rev-vdW-DF2 run on COH(a) → OH(a) + C(a) on the rhodium (100) surface finished: d(C–O) at the transition state for the bond being cleaved = 1.97 Å, ν‡ (magnitude of the imaginary frequency, fixed slab) = 328 cm^-1, transition-state net Bader charge of the adsorbate = -0.69 e, E_ZPE(TS) − E_ZPE(IS) = -0.04 eV